compound & symmetry & functional & calculated Eg [eV] \\
\hline
ScHfTaO6 & P42nm & evGW0@r2SCAN & 5.46 \\